Calculations on the neutral point defect v_Mo (next to 3 S and 3 Se) in Ti₂Mo₂S₅Se₃ [#156] (calculated in a cell of 36 atoms) with r2SCAN+D3(BJ) yield an average outward breathing displacement of the defect's nearest neighbours of 0.080 Å and a max. displacement of host atoms of 0.238 Å.
Calculations on a (110)-oriented RhPt₂Zn₃ surface [#123] (10.7-Å-thick slab) with PBEsol yield a surface formation energy of 1.7 J/m².
Calculations on the point defect Se_As (site 3 of 4) in In₃Ga₃P₂As₄ [#1] (1 out of 8) with r2SCAN+D3(BJ) (remark: doubtful) yield a substitutional energy of 0.1 eV.
Calculations on the point defect Cu_Mn in MnBiVO₅ [#1] (1 out of 4) with r2SCAN+rVV10 (remark: doubtful: it includes the strain energy of another functional's geometry) yield a substitutional energy of 3.1 eV.
Calculations on the (101) surface of BeCu2I4 [I-42m] (10.5 Å film) with SG4 yield an EA of 2.7 eV.
Calculations on SrRuIrO₆ [#149] with r2SCAN (remark: doubtful) yield a largest single-site spin moment (m_max) of 1.436 μB.
With mBEEF, we obtain for the (100) surface of Pt4In [I4/m] (9.4 Å film) a DOS near EF (about ±0.2 eV) of 0.827 states/eV per atom.
With r2SCAN+rVV10, we obtain for an atomically thin sheet of Sn₂Te₃ [#166] (layer number N = 1) (remark: doubtful) a DOS near EF (about ±0.2 eV) of 0.474 states/eV per atom.
With r2SCAN, we obtain for the point defect Sb_Sn (site 3 of 3) in Sn₃Ge₅Se₃Te₅ [#6] (1 out of 6) a unit cell dimension a of 8.991 Å, a unit-cell parameter b of 4.185 Å, a unit-cell parameter c of 12.25 Å, an average distance from the dopant site to its 6 nearest neighbors of 3.141 Å and a change in average atomic volume of -1.427 %.
With PBEsol, we obtain for HfAu₅ [#12] a Debye temperature from elastic constants of 182.1 K.
With r2SCAN+rVV10, we obtain for the neutral point defect Hᵢ in Ca₅Se₄Te [#87] (calculated in a cell of 30 atoms) a net spin magnetic moment per cell of 1 μB and a largest single-site spin moment (m_max) of 0.431 μB.
Calculations on La6Ag5Al [Cmmm] with r2SCAN yield a DOS near EF (about ±0.4 eV) of 0.939 states/eV per atom.